Task: estimate the DFT (LDA) result for Na$_2$As$_2$SnS$_6$ in P-3 (remark: doubtful: it includes the strain energy of another functional's geometry).
Answer: heat of formation -0.63 eV/atom

Task: estimate the DFT (LDA) result for Sc$_2$Ge$_2$Te$_5$ in P3m1 (P3m1 order with 36% unlike pairs).
Answer: D(E) averaged from about 0.4 eV below to about 0.4 eV above E$_F$ 0.242 states/eV per atom

Q: What does GFN1-xTB (tight binding) give for Ge$_3$C in P6$_3$mc?
A: The V/N is 18.6 Å³ per atom.

Q: What does GFN1-xTB (tight binding) give for R8 Ge in R-3 (+2.4% biaxial strain in the (0001) plane) (remark: doubtful: the average over energy may be far from the value at the Fermi level itself, and can even change the other way)?
A: The D(E) averaged from about 0.2 eV below to about 0.2 eV above E$_F$ is 0.090 states/eV per atom.

Task: estimate the DFT-PBEsol result for InAlBi2 in R-3m.
Answer: V/N 27.8 Å³ per atom

Task: estimate the DFT-PBEsol result for Zr$_4$Cu$_4$HgGe in Cmmm (+0.5% biaxial strain in the (010) plane).
Answer: D(E) averaged from about 0.2 eV below to about 0.2 eV above E$_F$ 0.794 states/eV per atom, strain energy 0.494 meV/atom and direction-averaged in-plane stress σ$_{ip}$ (positive for tension) 0.968 GPa

Task: estimate the SevenNet-l3i5 (machine-learned potential) result for Fe3Co3Pd2Ni4 in Cm (+1.2% uniaxial strain along [100]).
Answer: V/N 11.6 Å³ per atom

Task: estimate the DFT-PBEsol result for CoB in Pnma (-2.25% biaxial strain in the (001) plane, other dimensions held).
Answer: strain energy 18.77 meV/atom and direction-averaged in-plane stress σ$_{ip}$ (positive for tension) -18.72 GPa